Computed values

- a-SiN:H ([H] = 20 at.%, cell composition Si₄₄N₆₂H₂₆), reaction Si-N + HF → Si-F + H-N of one molecule with one Si-N bond, single typical site: bond length 1.8 Å, Si under attack with 4 N neighbors, departing N with 3 Si neighbors and angles to the bond of 113° and 140°: r2SCAN on r2SCAN+rVV10 geometries (remark: not checked against measurements; the glass is a bond-switching model) pre-reaction complex (PRC) formation energy from the free gas molecule and the empty glass host -0.09 eV
- isolated O⁰–Os⁰ atom pair, lowest state found, φ defined by V(r) = (Z_1Z_2e²/4πε_0r)φ(r): scalar-relativistic r2SCAN (remark: not checked against measurements; lacks spin-orbit coupling, which matters here) screening function φ(1.4 Å) -0.000478, screening function φ(1.5 Å) -0.000806
- InGaZnO₄ (amorphous, quench rate = 3 K/ps), O atom (bonded to 1 Ga and 3 Zn; to 2 Ga and 2 Zn without the defect; 2.49 Å from the defect) at an O vacancy holding one H (charge -1; as H on metal; the missing O was bonded to 2 Ga and 2 Zn; nearest metals Zn at 1.3 Å, Zn at 1.6 Å, Ga at 2.3 Å, In at 2.8 Å and Ga at 3.2 Å): r²SCAN (remark: not checked against measurements; a learned potential made the glass; it may ionize in a larger cell; metals trap two of the electrons, and in HSE06 such forms are almost never as stable as charge +1; without the cell's charged background, about 0.2 eV higher per unit of positive charge; with the core hole its sign may differ) initial-state chemical shift of the O 1s binding energy from its mean in the defect-free film -0.19 eV, change in the atom's initial-state O 1s binding energy on introducing the defect -0.34 eV
- bare Ru(0001) slab, HfCl4 adsorbed on a full inhibitor layer of 2,2,6,6-tetramethyl-3,5-heptanedione (enol) (bound by Hthd → C11H19O2* + ½ H2; 1.9 per nm²), less one molecule per cell,, 1.57 nm² periodic slab model: transition-state theory on r2SCAN+rVV10 (remark: not checked against measurements; with estimated vibrations) activation energy for molecular desorption from the Arrhenius equation at 250 °C 2.98 eV, log10 of the prefactor of molecular desorption in s⁻¹ at 250 °C 17.6, log10 of the molecular desorption rate constant in s⁻¹ at 150 °C -17.9, log10 of the molecular desorption rate constant in s⁻¹ at 250 °C -11.1, log10 of the molecular desorption rate constant in s⁻¹ at 350 °C -6.5